compound, case, method, remark, result
unsupported 8-cation-layer (011) slab cleaved from ferroelectric o-Hf₀.₅Zr₀.₅O₂ (Pca21), "1 H₂O adsorbed for every 37 Å² of each face, alternately stacked Hf and Zr planes, polar direction parallel to c", r2SCAN on r2SCAN+rVV10 geometries, not checked against measurements; it may have no barrier to the lower form; sensitive to the arrangement of H; only metastable, "difference in vacuum energy level, positively poled face minus negatively poled face -2.01 eV"
unsupported 8-cation-layer (101) slab cleaved from ferroelectric o-ZrO₂ (Pca21), "c-axis polarization, 5 H₂O added to each side of the slab, in-plane cell area 37 Å²", r2SCAN+rVV10, not checked against measurements; it may have no barrier to the lower form; some molecules are loosely bound and turn easily; sensitive to the arrangement of H; only metastable, "difference in vacuum energy level, positively poled face minus negatively poled face -3.58 eV; ionisation energy minus that of the adsorbate-free film (taken from the bulk valence band edge, mean of both sides) -0.39 eV"
a free-standing (101) film of 8 cation layers cut from polar orthorhombic (Pca21) HfO2, "polar axis c, at -1.5% biaxial strain, with 1 × (OH⁻ added on the positive face and H⁺ added on the negative face) per 35 Å² cell", LDA on r2SCAN+rVV10 geometries, not checked against measurements; sensitive to the arrangement of H, "difference in vacuum energy level, positively poled face minus negatively poled face 0.06 eV"